* A-La2O3, yttrium-on-lanthanum substitution (YLa), charge +1, spin 1/2, about C1 symmetry, nucleus: O with 1 Y at 2.26 Å and 3 La at 2.38 to 2.49 Å, 3.01 Å from the atom with the most spin: r2SCAN on HSE06 geometries quadrupole coupling eQVzz/h of ¹⁷O -1.29 MHz, net spin on the atom (in its Voronoi cell) 0.051 electrons
* a shorted capacitor of polar (Pca21) ZrO2 (001) between N-ended WN(0001) electrodes, 8 cation planes thick, NiAs-type WN strained to fit the film, abrupt single-domain model, polarization counted from cubic fluorite: RPBE on r2SCAN+rVV10 geometries (remark: not checked against measurements; the electrode is strained by up to 6.8%; an electrode reconstructed) out-of-plane electric field in the film (negative if it opposes the polarization) 11.5 MV/cm